Calculated properties

Ca$_{3}$Pd$_{2}$In$_{3}$Ge(10-10) surface (P-62m, No. 189), 13.1 Å film by vdW-DF-cx => work function 2.60 eV
NbW$_{3}$Si$_{8}$ (P4/mmm, No. 123), silicon-site zinc (site 4 of 4), 1 in 32 by HSE (remark: doubtful: it includes the strain energy of another functional's geometry) => substitution energy 1.38 eV
CuPtF6 (P-31c), neutral Cu vacancy, 48-atom cell by PBEsol+DMFT => largest lasting moment of a d shell in the paramagnet 0.947 μB, largest instantaneous moment of a d shell 0.985 μB
GdCo$_{9}$Si$_{2}$ (I4$_{1}$/amd, No. 141) by GGA-PBEsol => lattice constant a 9.535 Å, lattice constant c 6.188 Å